1. C5H6AuCl2N11 [P-1, No. 2]: r²SCAN+rVV10 formation energy from the elements 0.24 eV atom⁻¹